{"formula": "Cd3F2Br4", "sg": "I4/mmm", "xc": "HSE06@PBE", "calculated minimum vertical band gap [eV]": 2.783}
{"formula": "B20 nickel monosilicide(001) surface", "sg": "P2_13", "case": "6.8 Å film", "xc": "DFT (PBEsol)", "work function Φ [eV]": 4.59, "observed": "NiSi (Pnma): work function 4.82 eV"}
{"formula": "Ga8Se5Te3", "case": "sheet", "xc": "DFT (r2SCAN)", "mean distance to the closest neighbouring atom [Å]": 2.484, "out-of-plane distance between the outermost atoms [Å]": 5.179, "a [Å]": 3.898, "b-axis length [Å]": 13.43, "average nearest-neighbor distance around Te (CN = 3) [Å]": 2.645}
{"formula": "nickel(II) aluminate", "sg": "Fd-3m", "xc": "DFT (PBEsol)", "remark": "doubtful", "near-Fermi-level density of states (DOS, window half-width ≈ 0.4 eV) [states/eV per atom]": 0.422, "spin polarization P close to the Fermi level [%]": -99.90}
{"formula": "HfMoSi(010) surface", "sg": "Pnma", "case": "3.5 Å film", "xc": "DFT (PBE)", "near-Fermi-level density of states (DOS, window half-width ≈ 0.2 eV) [states/eV per atom]": 0.738}
{"formula": "plumbous fluoride(001) surface", "sg": "P4_12_12", "case": "12.1 Å film", "xc": "r2SCAN+D3(BJ)", "IP [eV]": 6.76}
{"formula": "Y3ThN4", "sg": "Pm-3m", "xc": "PET-MAD-S 1.6 (machine-learned potential)", "Hill-averaged shear modulus GH [GPa]": 105.7, "Hill Young's modulus EH [GPa]": 255.6, "maximum phonon frequency at Γ (simulation cell) [1/cm]": 368.5, "formation energy referenced to the Fm-3m phases of ThN and YN [meV/atom]": 21.95, "Poisson's ratio νH in the Hill approximation": 0.209, "polycrystalline longitudinal sound velocity [km/s]": 6.200}
{"formula": "TeSe5", "sg": "C2", "case": "(100) surface, 21.0 Å film", "xc": "PBE0@PBE", "electron affinity (EA) [eV]": 4.60}
{"formula": "carbon", "case": "substitutional phosphorus atom (P_C) in a sheet, 1 in 32", "xc": "hybrid DFT (HSE06)", "remark": "doubtful", "calculated widest band gap in the vicinity of the Fermi level [eV]": 0.779}
{"formula": "W2MoO9", "sg": "P-3m1", "xc": "PET-MAD-S 1.6 (machine-learned potential)", "volume per atom [A^3/atom]": 13.6}
{"formula": "Cs4Tl3InI8", "sg": "P-3m1", "xc": "DFT (PBE)", "remark": "doubtful", "mh* (harmonic average over directions) [m0]": 1.911}
{"formula": "Al2Cu", "sg": "P-3m1", "case": "Ga substituting for Al, under +2% of biaxial strain in the (0001) plane ({111} on the underlying cubic axes), 1 in 18", "xc": "DFT (PBEsol)", "remark": "doubtful", "near-Fermi-level density of states (DOS, window half-width ≈ 0.4 eV) [states/eV per atom]": 0.299}
{"formula": "InGa3Sb2As2", "sg": "Amm2", "xc": "DFT (PBE)", "ρ [g/cm³]": 5.254, "mean distance to the closest neighbouring atom [Å]": 2.593, "a [Å]": 4.319, "b-axis length [Å]": 8.605, "unit-cell parameter c [Å]": 12.20, "average nearest-neighbor distance around Sb (CN = 4) [Å]": 2.698}
{"formula": "baddeleyite (zirconium(IV) oxide)", "xc": "DFT (r2SCAN)", "ΔEf [eV per atom]": -3.80, "observed": "formation enthalpy -258.5 kcal/mol (monoclinic, 298 K)"}
{"formula": "TNSe", "sg": "Cmcm", "case": "sheet, 2 layers", "xc": "DFT (PBE)", "work function Φ [eV]": 4.89}
{"formula": "PbZrBr6", "sg": "P312", "case": "sheet, 2 layers", "xc": "r2SCAN+D3(BJ)", "mean distance to the closest neighbouring atom [Å]": 2.685, "out-of-plane distance between the outermost atoms [Å]": 9.432, "mean spacing of neighbouring layers [Å]": 6.327}
{"formula": "SiSn", "sg": "Cm", "case": "boron dopant on a silicon site (B_Si) (site 5 of 5), 1 in 15", "xc": "DFT (PBE)", "remark": "doubtful", "substitution energy [eV]": 0.99}
{"formula": "Ta2NbC3(100) surface", "sg": "C2/m", "case": "20.0 Å film", "xc": "DFT (PBEsol)", "work function Φ [eV]": 3.72}
{"formula": "HgMnO3", "sg": "Pm-3m", "xc": "DFT (PBE)", "K0 [GPa]": 177}
{"formula": "half-Heusler MnPtSb", "case": "neutral manganese vacancy (V_Mn), 24-atom cell, from the pure elements", "xc": "DFT (r2SCAN)", "remark": "doubtful: it includes the strain energy of another functional's geometry", "formation energy [eV]": 1.75}
{"formula": "TaNbAsP", "sg": "Imm2", "case": "(100) surface, 8.4 Å film", "xc": "DFT (PBEsol)", "mean distance to the closest neighbouring atom [Å]": 2.482, "film thickness measured between the outermost atomic centers [Å]": 6.992, "shortest nearest-neighbor distance [Å]": 2.352}
{"formula": "MoSTe", "sg": "R3m", "case": "sheet, 1 layer", "xc": "r2SCAN+D3(BJ)", "remark": "doubtful", "electron affinity (EA) [eV]": 4.91}
{"formula": "Ca3AsCl3", "sg": "Pm-3m", "case": "neutral native chlorine interstitial (Cl_i), 28-atom cell", "xc": "r2SCAN+D3(BJ)", "calculated widest band gap in the vicinity of the Fermi level [eV]": 2.493, "calculated electronic gap between occupied and empty levels [eV]": 0.000}
{"formula": "Hf2Cd(001) surface", "sg": "I4/mmm", "case": "13.7 Å film", "xc": "r2SCAN+rVV10", "E_surf [J/m²]": 2.93}